Simulation summary

[DFT (PBE)] rock-salt SnTe (Fm-3m), (110) surface, 11.3 Å film: specific surface energy = 0.32 J m-2
[r2SCAN meta-GGA] ordered Ba0.5Sr1.5CaMoO6 (P-4m2, No. 115) (remark: doubtful): effective mass of electrons = 0.94 m₀
[DFT (PBEsol)] indium metal (I4/mmm, No. 139), (100) surface, film 6.7 angstroms in thickness: specific surface energy = 0.49 J m-2; vs lab value: In (I4/mmm): mean surface energy 0.63 J/m² (generally measured just below melting point)
[SevenNet-0+D3(BJ) (machine-learned potential)] ordered AlP0.5Sb0.5 (R3m, No. 160), neutral vacancy on the Al sublattice (VAl) (next to 1 P and 3 Sb), 28-atom simulation cell, with respect to the elemental phases: formation energy = 0.94 eV
[r²SCAN+rVV10] antimony(III) sulfide (C2/m, No. 12), atomically thin sheet, 2 monolayers: ionization potential (IP) = 6.06 eV
[PW91] ordered In0.5Ga1.5O3 (R3, No. 146): formation enthalpy = -1.80 eV/atom
[r2SCAN meta-GGA] ordered Mg0.5Zn0.5S (P-4m2, No. 115): enthalpy of mixing ΔH_mix from the F-43m end members ZnS and MgS = 14.11 meV atom⁻¹
[HSE06@PBE] ordered Cd0.5Mg0.5S0.5Se0.5 (R3m, No. 160), (11-20) surface, film 8.3 angstroms in thickness: electron affinity (EA) = 3.65 eV
[DFT (PBEsol)] InGa3As4 (Cm), P substituting for As (site 1 of 8), 1 in 24: lattice parameter a = 7.047 Å, b-axis length = 4.069 Å, c-axis lattice parameter = 26.80 Å, mean dopant–neighbour distance over the 4 closest atoms = 2.404 Å, per-atom volume change ΔV/V0 = -0.471 %
[PBE+D3] ordered Sn0.5Si0.25Ge0.25O2 (P1, No. 1): formation enthalpy = -1.60 eV/atom
[DFT (PBE)] stishovite (SiO2) (P42/mnm), neutral Si vacancy, 24-atom cell (remark: doubtful: the moment doesn't fit the electron count, so bands are partly filled on this k-mesh): M_tot per cell = 3.257 μ_B, largest atomic spin magnetic moment = 0.449 μ_B
[DFT-LDA] Ga3Al2As3Sb2 (I-4m2), (100) surface, 4.2 Å film: ionization potential (IP) = 5.11 eV
[PW91] α-zinc diphosphide, (001) surface, film 18.4 angstroms in thickness: ionization potential (IP) = 5.01 eV
[r2SCAN meta-GGA] CrP, (100) film, about 8 Å thick, with Sb for the outermost P (remark: doubtful): vacuum work function = 4.42 eV
[DFT (PBE)] ordered Sb2Se1.5Te1.5 (C2/m, No. 12), (010) surface, film 8.3 angstroms in thickness: ionization potential (IP) = 4.91 eV
[DFT-LDA] PbSnS2 (Amm2, No. 38), atomically thin sheet, 3 monolayers (remark: doubtful): electron affinity (EA) = 3.03 eV